Formula	System	Functional	Remark	Vertical position with respect to the top non-H surface atom prior to adsorption [Å]
amorphous SiO2 surface at a coverage of 4.1 Si-CH3 groups per nm²	C atom (in C5H8O2; bonded to O and 3 C; C-O 1.40 Å, C-C 1.50 to 1.52 Å) of reacted acetylacetone (enol) (turned into C6H11O2 (with CH3 from the slab, on Si)), coverage 0.69 per nm²	r2SCAN+rVV10	one small patch, and a learned potential made the glass; other products may be lower	2.3